First-principles data

r²SCAN gives BaO6Ru2(0001) [P-31m] (a half layer of Ba termination above 3 O, from the bulk band edges) a CBM depth below vacuum of 2.18 eV. r2SCAN+rVV10 gives Bi4F2OSr8(101) [I4/mmm] (SrO termination above Sr and, on the other side, Sr termination above Bi, Sr and F) an average surface energy of 0.74 J m⁻², an energy separation of unfilled surface states below the conduction-band bottom of 0.30 eV and an isotropic part of the mean tensile surface stress of 0.1 N/m. r2SCAN+rVV10 with HSE06 band edges predicts that a Ba-on-Rb substitution in Pd3Rb2Se4 [Fddd] (under the most favorable growth conditions for the defect) (remark: further charges may be stable) has a ΔEf(q = +1) with the Fermi energy at the VBM of -0.18 eV. r2SCAN with HSE06 band edges gives a C-on-As substitution in As2CaZn2 [P-3m1] a (0/-) acceptor level above the valence band of 0.01 eV and a (0/-) acceptor level below the conduction band of 1.27 eV. r2SCAN+rVV10 gives S2Se3Sn4(20-1) [C2/m] (Se termination above Sn) a surface energy of 0.29 J m⁻². HSE06 on a learned potential's paths predicts that migration of the Ba interstitial in Ba2F4O3W [Cc] (ion charge: 2, path: the easiest) has an activation barrier for hopping of 1.09 eV. r2SCAN with HSE06 band edges predicts that N on O's site in NaCa2IO6 [P21/c] (site 4e at 0.18 0.17 0.45) has a (+/0) donor level above the valence band of 1.43 eV, a (+/0) donor level below the conduction band of 3.46 eV, a (0/-) acceptor level above the valence band of 2.65 eV and a (0/-) acceptor level below the conduction band of 2.24 eV. r²SCAN predicts that a neutral missing Ag atom in Ag6Au [R-3m] (6c position, (x, y, z) = (0, 0, 0.43), silver-rich environment) has a formation energy of 0.45 eV. r2SCAN+rVV10 gives C4H16I4N2O2Pb(001) [P21/c] (I (out of HI) termination above H, H (out of HI) and H, from the bulk band edges) a CBM depth below vacuum of 3.49 eV. r²SCAN gives In2O5Sr2(010) [C2/m] (In2O5Sr2 termination above In2O5Sr2, from the bulk band edges) a CBM depth below vacuum of 2.37 eV. r2SCAN+rVV10 with HSE06 band edges gives an Al-on-Mg substitution in Cu2GeMgTe4 [I-42m] (under the most favorable growth conditions for the defect) a formation energy with the Fermi level at midgap of 0.33 eV. DD-RSH-CAM predicts that a Ta-on-Ge substitution in ordered GeSe0.75S0.25 [P-1] (lattice site 2i, frac. coords [0.24, 0.62, 0.62]) has a ZPL energy for electron capture by the +1 charge state of 0.76 eV, a Franck–Condon shift for electron capture at charge +1 of 0.58 eV, a mean phonon energy ħω for electron capture at q = +1 of 8 meV, a lower-bound estimate of the Huang–Rhys parameter S for electron trapping in charge state +1 of 76.0 and a classical barrier for nonradiative electron capture in the +1 charge state of 0.01 eV. r2SCAN with HSE06 band edges gives O vacancy in Ca2HfZrO6 [P21/c] (site 4e at 0.35 0.04 0.25) (remark: further charges may be stable) a (2+/+) double donor level above the valence band of 3.57 eV, a (2+/+) double donor level below the conduction band of 2.28 eV, a (+/0) donor level above the valence band of 4.52 eV and a (+/0) donor level below the conduction band of 1.33 eV. r²SCAN gives the (010) surface of Pr3AsS5Cl2 [Cc] (ending in half a plane of S over 2 Cl, As, 3 Pr, half a plane of S and 3 S) an outward displacement of the outermost S atoms relative to the slab centre of 0.20 angstrom. r2SCAN+rVV10 predicts that Cu2SiTe3(021) [Cc] (a half layer of Te termination above Cu, Te and Si, from the bulk band edges) has a CBM depth below vacuum of 4.07 eV. r2SCAN+rVV10 with HSE06 band edges gives a F-on-Te substitution in Ag2CdSiTe4 [I-42m] (under the most favorable growth conditions for the defect) (remark: further charges may be stable) a formation energy with the Fermi level at midgap of 1.78 eV. r2SCAN+U predicts that O7Sc3W(011) [C2221] (2.5 O (out of 3 O) termination above 2 O, from the bulk band edges) has a CBM depth below vacuum of 3.69 eV. r²SCAN gives the (110) surface plane of petedunnite (CaO6Si2Zn) (O termination above Zn, from the bulk band edges) a VBM depth below vacuum of 7.68 eV. HSE predicts that N on S's site in Ag2BeSnS4 [I-4] has a (0/-) acceptor level above the valence band of 0.58 eV and a (0/-) acceptor level below the conduction band of 1.50 eV. r2SCAN+rVV10 predicts that AgAs2F12(001) [P-1] (F termination above F and AsF, from the bulk band edges) (remark: The electron affinity lies outside the usual range, so it may be wrong) has a VBM depth below vacuum of 10.38 eV. r2SCAN with HSE06 band edges gives a missing P atom in As3Be2PSi2 [C2] a ZPL energy for hole capture by the 0 charge state of 0.95 eV, a Franck–Condon shift for hole capture at charge 0 of 0.14 eV, a mean phonon energy of the q → q + 1 hole-capture transition with q = 0 of 33 meV, a Huang–Rhys factor S (lower bound, hole capture, q = 0) of 4.3, a classical energy barrier for hole capture by multiphonon emission at charge 0 of 1.11 eV and an emission peak energy for radiative hole capture in charge state 0 of 0.80 eV. r2SCAN with HSE06 band edges gives a H-on-N substitution in α-trisilicon tetranitride (Wyckoff position 2a (0, 0, 0.29)) (remark: further charges may be stable) a ZPL energy for hole capture by the -1 charge state of 4.25 eV, a Franck–Condon shift for hole capture at charge -1 of 1.05 eV, a mean phonon energy of the q → q + 1 hole-capture transition with q = -1 of 89 meV, a Huang–Rhys factor S (lower bound, hole capture, q = -1) of 11.8, a classical energy barrier for hole capture by multiphonon emission at charge -1 of 2.43 eV and an emission peak energy for radiative hole capture in charge state -1 of 3.20 eV. HSE gives CuAu-ordered In0.5Al0.5As(100) (InAs termination above AlAs, from the bulk band edges) a VBM depth below vacuum of 5.36 eV. r2SCAN+rVV10 gives a substitutionally disordered alloy of WxSn1−xS2 (x = 0.641) [R3m] (remark: The semilocal gap was 0.05 eV narrower at other k-points than at the end members' valleys, so the gap is too wide by about that) a cell volume per atom of 20.1 Å^3/atom. HSE gives the F-C pair (F_{O}–C_{O}) in monoclinic zirconium oxide [P21/c] a binding energy of the complex for EF = Ev + Eg/2 (isolated defects minus complex) of -0.13 eV, a binding energy of the complex for n-type limit, EF = Ec (isolated defects minus complex) of 0.49 eV and a binding energy of the complex for neutral defects (isolated defects minus complex) of 2.26 eV. r2SCAN+rVV10 predicts that Bi2O4Sr(60-1) [C2/m] (Bi termination above O (out of 4 O), a half layer of O, Bi, Sr, Bi, a half layer of O, 3 O (out of 4 O), Bi and Sr) has a surface energy of 0.36 J m⁻². HSE predicts that a substitutionally disordered alloy of Sr4Hf1.429Ti1.571O10 [I4/mmm] has a calculated Eg (with SOC) of 3.94 eV, a calculated minimum direct band gap of 4.24 eV and a calculated Eg bowing factor of 1.31 eV. r²SCAN predicts that Co3GaGe2(10-11) [P6/mmm] (a half layer of CoGa termination above Ge) has a work function of 4.60 eV. r2SCAN with HSE06 band edges gives a H interstitial defect in Ba2HfO4 [I4/mmm] (under the most favorable growth conditions for the defect) a formation energy with the Fermi level at midgap of 0.84 eV. PBE0 gives the vacancy-N pair (v_{Ga}–N_{O}) in beta-gallia [C2/m] (remark: N_O–v_Ga(-4) may not be converged; N_O–v_Ga can rearrange into a lower defect; v_Ga can rearrange into a lower defect) a binding energy of the complex for (N_{O}–v_{Ga})[4-] from N_{O}[-] + v_{Ga}[3-] (isolated defects minus complex) of -1.24 eV. r2SCAN with HSE06 band edges predicts that an O-on-P substitution in hexagonal gallium(III) phosphide has a ZPL energy for hole capture by the 0 charge state of 1.16 eV, a Franck–Condon shift for hole capture at charge 0 of 0.12 eV, an emission peak energy for radiative hole capture in charge state 0 of 1.04 eV and an emission FWHM at room temperature for hole capture in charge state 0 of 0.18 eV. r²SCAN predicts that Ge2Rh2Y(101) [I4/mmm] (Rh termination above Ge) has a work function of 4.79 eV.